| crystal | symmetry | theory | lowest Fermi level attainable by p-type doping, referenced to the VBM [eV] |
|---|---|---|---|
| NaLaTiO4 | P4/nmm, no. 129 | the study of doping limits (r2SCAN, against HSE06's band edges) | 1.72 |